DFT results

PBEsol on HSE06 geometries predicts that a C dangling bond (backed by three Si) (charge 0; spin moment 1 μB; 1.4 Å into the 4H-SiC from the interface; nearest its centre are C at 0.0 Å, Si at 1.8 Å and Si at 1.8 Å) in a stack of SiO$_{2}$ film on (1-100)-oriented 4H-SiC (remark: atoms' shifts narrowly missed their lab check; one small model of the interface) has a defect-induced C 1s BE shift in the initial-state approximation (one atom, 0.0 Å from the defect center) of 0.41 eV, a defect-induced Si 2p BE shift without final-state effects (mean of 3 atoms 1.8 Å from the defect center) of -0.06 eV, a defect-induced C 1s BE shift without final-state effects (mean of 3 atoms 2.9 Å from the defect center) of 0.05 eV, a defect-induced C 1s BE shift without final-state effects (mean of 6 atoms 3.1 Å from the defect center) of -0.01 eV, a defect-induced Si 2p BE shift in the initial-state approximation (one atom, 3.3 Å from the defect center) of -0.01 eV and a defect-induced O 1s BE shift in the initial-state approximation (one atom, 3.4 Å from the defect center) of -0.06 eV.